| crystal | system | method | remark | forward barrier height [eV] | activation energy for the reverse reaction, E_a,r [eV] | reaction energy [eV] |
|---|---|---|---|---|---|---|
| a regular O atom near the interface of amorphous Al2O3 on amorphous InGaZn4O7 | 0.1 Å into the amorphous Al2O3 from interface 1, total charge +1, reaction: O-H → H on another O, sought towards the channel's middle | r2SCAN | one path at one site in one model; not checked against measurements | 0.26 | 0.35 | -0.09 |